First-principles data

compound & symmetry & system & functional & remark & result \\
\hline
4H-SiC & - & magnesium incorporated on the silicon sublattice complexed with sulfur incorporated on the carbon sublattice (Mg$_{Si}$–S$_{C}$), 4H polytype, charge +1, spin 1/2, on the quasi-cubic site of C and the quasi-cubic site of Si, about C1 symmetry, nucleus: C with 3 Si at 1.81 to 1.84 Å and 1 Mg at 2.03 Å, 3.54 Å from the atom with the most spin & DD-PBE0 on HSE06 geometries & - & isotropic ¹³C hyperfine coupling a 10.9 MHz; axial ¹³C hyperfine coupling b (A∥ = a + 2b) 15.0 MHz; net spin on the atom (in its Voronoi cell) 0.146 electrons \\
C & No. 227 & substitutional magnesium complexed with substitutional oxygen (Mg$_{C}$–O$_{C}$), charge 0, spin 1, about Cs symmetry, nucleus: C with 3 C at 1.49 to 1.50 Å and 1 Mg at 2.43 Å, with the most spin & hybrid DFT (HSE06) & the ground state is unsure & isotropic ¹³C hyperfine coupling a 72.6 MHz; axial ¹³C hyperfine coupling b (A∥ = a + 2b) 38.6 MHz; net spin on the atom (in its Voronoi cell) 0.658 electrons; net s spin on the atom (in its PAW sphere) 0.034 electrons; net p spin on the atom (in its PAW sphere) 0.420 electrons \\